Formula & Theory & Minimum atom–atom distance between film and substrate [Å] & Interfacial dipole [eV] \\
\hline
film of SrRuO3 (010) on tetragonal BaTiO3 (100) & r²SCAN+rVV10 & 1.91 & -2.89 \\
I41/amd Sn(101) on F-43m BAs(111)B & r²SCAN+rVV10 & 2.24 & -0.927 \\
film of TiB2 (0001) on BaSi2O5 (100) & r²SCAN+rVV10 & 3.13 & 1.23 \\
Fm-3m TiN(100) on F-43m GaN(100) & r²SCAN+rVV10 & 1.81 & -4.63 \\
film of Ag (110) on SrF2 (110) & r²SCAN+rVV10 & 2.49 & 1.58 \\
film of Ta2C (10-10) on rhombohedral Ga2O3 (10-11) & r²SCAN+rVV10 & 1.96 & -0.465 \\
film of PtSe2 (0001) on Cu3PSe4 (010) & r²SCAN+rVV10 & 2.44 & 0.166 \\
film of YB6 (111) on AgAlS2 (103) & r²SCAN+rVV10 & 1.94 & -1.35 \\